## cesium lead fluoride (CsPb2F5) (P-3m1)
HSE06 results
calculated smallest direct gap: 5.08 eV
volumetric mass density: 6.34 g/cm3